When TaTi in Cmmm is calculated with PBE (remark: without LO-TO splitting), the highest zone-center phonon is 171 cm⁻¹. We ran LDA on Si2CGe in P3m1 (-2.4% uniaxial strain along [0001]) (remark: without LO-TO splitting) and found that its highest zone-center phonon is 757 cm⁻¹. When Pt6GeSi2 in P31m is calculated with MACE-MPA-0 (machine-learned potential) (remark: without LO-TO splitting), the highest zone-center phonon is 381 cm⁻¹. When Cd3SSeTe in P3m1 is calculated with Stillinger-Weber (force field) (remark: without LO-TO splitting), the highest zone-center phonon is 351 cm⁻¹. We ran MACE-MPA-0 (machine-learned potential) on HfFeCoNi in Pmm2 (remark: without LO-TO splitting) and found that its highest zone-center phonon is 205 cm⁻¹. When Ti5CN4 in C2/m is calculated with GFN1-xTB (tight binding) (remark: without LO-TO splitting), the highest zone-center phonon is 536 cm⁻¹. We ran CHGNet 0.3.0+D3(BJ) (machine-learned potential) on In2TeSe in R3m (remark: doubtful: it relaxed to a cell whose proportions differ from the given one's by over 8%; without LO-TO splitting) and found that its highest zone-center phonon is 169 cm⁻¹. When Pd2NiFe9 in P4/mmm is calculated with MACE-MPA-0 (machine-learned potential) (remark: without LO-TO splitting), the highest zone-center phonon is 252 cm⁻¹.